DFT results

In2Sn7 (P-31m, trigonal), +1% equibiaxial strain in (0001); r2SCAN; unit cell dimension a: 5.849 Å; unit cell dimension c: 8.387 Å; volumetric mass density: 7.089 g/cc; average nearest-neighbor distance: 3.355 Å; shortest In–neighbor distance in the first coordination shell: 3.377 Å; longest In bond length in the first coordination shell: 3.441 Å
MnAl (P4/mmm, tetragonal), uud spin arrangement; PBEsol+SOC; magnetic moment per atom: 0.29 μB/atom
PtCuAl3 (Imm2, orthorhombic); WC; density of states within about 0.2 eV of the Fermi energy: 0.248 states/eV per atom
ErPdAs2 (P4/nmm), on the lattice of UPdAs2; PBEsol; average nearest-neighbor distance: 2.704 Å; ⟨d⟩ from the Er site to its 12 NNs: 3.008 Å
LaAgO3 (Ama2); SevenNet-l3i5 (machine-learned potential); lowest optical-branch frequency at the BZ center (negative for an imaginary mode): 88.27 1/cm
Pb2Cd3Se3Te2 (R3m, rhombohedral); r2SCAN (remark: doubtful); electron effective mass: 0.27 m0
Ti2SSeTe2 (R3m); r2SCAN (remark: doubtful: it includes the strain energy of another functional's geometry); ΔHf: -1.01 eV atom⁻¹
Lu2ZnNi2 (Immm, orthorhombic); optPBE-vdW; ΔHf: -0.52 eV atom⁻¹